DFT results

Formula; Space group; Case; Theory; Remark; Result
Au2InSn; R3m, No. 160; -; PBEsol; -; minimum optical phonon frequency ω_min at the Γ point (imaginary modes negative) 68.18 cm⁻¹
CaLaPd4Ge2; P-6m2, No. 187; (11-20) face, thickness t = 8.7 Å; HSE06; -; calculated energy band gap 0.00 eV
NbFe2Te3; P2_1/m, No. 11; nanosheet, 1 layer thick; LDA; -; E_vac − EF 4.59 eV
CrRh3; Pm-3m, No. 221; Cd on the Cr site (Cd_{Cr}), substitution level 1/8; HSE06; -; "D(E) averaged from about 0.4 eV below to about 0.4 eV above EF 0.717 states/eV per atom; electron spin polarization in an energy window around EF 20.99 %; total magnetic moment per cell 14.7 μB; highest spin moment of any atom 3.446 μB"
Pt2In3; P-3m1, No. 164; Be on the In site (Be_{In}) (11-fold site), substitution level 1/18; SCAN; -; D(E) averaged from about 0.4 eV below to about 0.4 eV above EF 0.223 states/eV per atom
ZrSSe; P6_3mc, No. 186; Bi on the S site (Bi_{S}), substitution level 1/8; r²SCAN+D3(BJ); -; energy of substitution 3.52 eV
InGa2Al3Sb6; Cm; neutral In-on-Ga antisite (site 2 of 2), 36-atom cell, from the pure elements; HSE06; doubtful: it includes the strain energy of another functional's geometry; formation enthalpy 0.13 eV
TaTe2Se2; Pma2, No. 28; -; MACE-MPA-0 (machine-learned potential); -; bulk modulus B0 35 GPa